With CCSD(T)//ωB97X-D3(BJ), we obtain for the gas-phase dissociative ionization e⁻ + GeHBr3 → GeHBr2⁺ + Br + 2 e⁻ (remark: not checked against measurements) a thermochemical threshold Eth(0 K) of 11.19 eV. With ωB97M-V//ωB97X-D3(BJ), we obtain for the dipolar dissociation (DD) channel e⁻ + FeCl2(CO) → Cl⁻ + [FeCl(CO)]⁺ + e⁻ (gas phase) (remark: not checked against measurements) a thermochemical threshold Eth(0 K) of 8.16 eV. With ωB97M-V//ωB97X-D3(BJ), we obtain for the gas-phase ion-pair formation e⁻ + MoCp(OH)2 → Mo(OH)2⁺ + Cp⁻ + e⁻ (remark: not checked against measurements; a ground state's spin is unsure) a thermochemical threshold Eth(0 K) of 8.88 eV. With PBE0-D3(BJ)//ωB97X-D3(BJ), we obtain for the gas-phase ion-pair formation e⁻ + SiPhCl2 → SiCl2⁻ + Ph⁺ + e⁻ (remark: not checked against measurements) a thermochemical threshold Eth(0 K) of 9.53 eV. Calculations on electron-impact ion-pair formation from gas-phase Ir(CO)2(NO) producing Ir(CO)2⁻ and NO⁺ with CCSD(T)//ωB97X-D3(BJ) (remark: not checked against measurements; some of this molecule's thresholds have a large triples correction) yield a thermochemical threshold Eth(0 K) of 9.16 eV. Calculations on electron-impact ion-pair formation from gas-phase Si(CF3)Cl3 producing SiCl3⁻ and CF3⁺ with r2SCAN-D4//ωB97X-D3(BJ) (remark: not checked against measurements) yield a thermochemical threshold Eth(0 K) of 9.72 eV. With B2GP-PLYP-D3(BJ)//ωB97X-D3(BJ), we obtain for the dissociative attachment of a free electron to V(O)H3 (gas phase, products V(O)H2⁻ and H) (remark: not checked against measurements) a thermochemical threshold Eth(0 K) of 0.60 eV. Calculations on the gas-phase ion-pair formation e⁻ + SiMe3(NEt2) → SiMe2(NEt2)⁺ + CH3⁻ + e⁻ with ωB97M-V//ωB97X-D3(BJ) (remark: not checked against measurements) yield a thermochemical threshold Eth(0 K) of 9.09 eV. Calculations on the ionizing collision of an electron with a free ReO3F molecule producing ReO2F + O⁺ + 2e with ωB97M-V//ωB97X-D3(BJ) (remark: not checked against measurements) yield a thermochemical threshold Eth(0 K) of 19.44 eV. With PBE0-D3(BJ)//ωB97X-D3(BJ), we obtain for the gas-phase ion-pair formation e⁻ + TeH(NHMe) → Te(NHMe)⁺ + H⁻ + e⁻ (remark: not checked against measurements; a ground state's spin is unsure) a thermochemical threshold Eth(0 K) of 9.64 eV. Calculations on dissociative electron attachment to gas-phase IrH(PF3)3 yielding H⁻ and Ir(PF3)3 with B2GP-PLYP-D3(BJ)//ωB97X-D3(BJ) (remark: not checked against measurements) yield a thermochemical threshold Eth(0 K) of 2.95 eV. Calculations on the gas-phase dissociative electron attachment e⁻ + HfBr(NMe2)3 → HfBr(NMe2)2 + NMe2⁻ with r2SCAN-D4//ωB97X-D3(BJ) (remark: not checked against measurements) yield a thermochemical threshold Eth(0 K) of 3.59 eV. Calculations on the gas-phase electron-impact dissociative ionization Mn(O2CH) + e⁻ → Mn⁺ + O2CH + 2e⁻ with CCSD(T)//ωB97X-D3(BJ) (remark: not checked against measurements) yield a thermochemical threshold Eth(0 K) of 11.35 eV. With CCSD(T)//ωB97X-D3(BJ), we obtain for the gas-phase dissociative electron attachment e⁻ + B(SiMe3)Cl2 → BCl2 + SiMe3⁻ (remark: not checked against measurements) a thermochemical threshold Eth(0 K) of 2.95 eV. Calculations on the gas-phase EI fragmentation HfHF3 + e⁻ → [HfHF2]⁺ + F + 2e⁻ with PBE0-D3(BJ)//ωB97X-D3(BJ) (remark: not checked against measurements) yield a thermochemical threshold Eth(0 K) of 14.67 eV. With B2GP-PLYP-D3(BJ)//ωB97X-D3(BJ), we obtain for the reaction HfCl4(PH3)(g) + e⁻ → HfCl4(g) + PH3⁺(g) + 2e⁻ (remark: not checked against measurements) a thermochemical threshold Eth(0 K) of 10.20 eV.